Simulation summary

Q: What does HSE06 hybrid DFT give for a S-vacancy complex in Si-I (charge +1, spin 1/2, about Cs symmetry, nucleus: Si with 3 Si at 2.34 Å, with the most spin) (remark: the isotropic part lacks core polarization)?
A: The smallest-magnitude principal value of the ²⁹Si hyperfine tensor is -244 MHz, the ²⁹Si principal hyperfine coupling constant (intermediate in magnitude) is -244 MHz and the ²⁹Si HF tensor principal value A_ii (largest in magnitude) is -415 MHz.

Q: What does r2SCAN+rVV10 give for the reaction Si-O + H2 → Si-H + H-O of one molecule with one Si-O bond in a-HfSiO₄ (at one 1.65 Å bond picked as typical, with the attacked Si bonded to 4 O, and the leaving O to 1 Si and 2 Hf at angles of 95° and 127° to the bond, before the molecule comes) (remark: a learned potential made the glass)?
A: The net atomic charge on the attacked Si (Bader) is 3.23 e and the Bader charge of the leaving oxygen is -1.50 e.

Q: What does harmonic transition-state theory on optB88-vdW//rev-vdW-DF2 give for H₂(a) + Cl(a) → HCl(a) + H(a) on Ir(111) (remark: the same calculation in rev-vdW-DF2 missed its lab check on barriers; only an estimate, as no saddle converged)?
A: The log₁₀(k_1/s⁻¹), forward step, per site with θ = 1 for each adsorbed reactant, T = 200 °C is 7.0, the log₁₀(k_1/s⁻¹), forward step, per site with θ = 1 for each adsorbed reactant, T = 300 °C is 7.5, the log₁₀(k_1/s⁻¹), forward step, per site with θ = 1 for each adsorbed reactant, T = 400 °C is 7.8 and the log₁₀(k_−1/s⁻¹), reverse step, per site with θ = 1 for each reacting adsorbate, T = 300 °C is 11.4.

Task: estimate the PBEsol on HSE06 geometries result for substitutional Al on the Si site in low quartz (SiO₂) (charge +1, spin 1, about C2 symmetry, nucleus: Si with 4 O at 1.60 to 1.63 Å, 3.87 Å from the atom with the most spin, mean of 2 alike) (remark: HSE06, which gave the structure, may spread the hole too far; the isotropic part lacks core polarization).
Answer: Fermi-contact hyperfine coupling a for silicon-29 2.37 MHz and anisotropic part b of the silicon-29 hyperfine interaction (where A∥ = a + 2b) -0.20 MHz